a-InGaZnO4 (cooling rate 3 K/ps), O atom (bonded to 1 Ga and 2 Zn; 3.89 Å from the defect) at an O vacancy holding two H (charge +2; as one H on metal and a hydroxyl; the missing O was bonded to 2 In and 1 Ga; nearest metals Ga at 1.9 Å, In at 2.0 Å, In at 2.3 Å, Ga at 3.3 Å and Zn at 3.6 Å) by LAK on r²SCAN geometries (remark: such values missed their lab check; a learned potential made the glass) -> ¹⁷O C_Q 5.36 MHz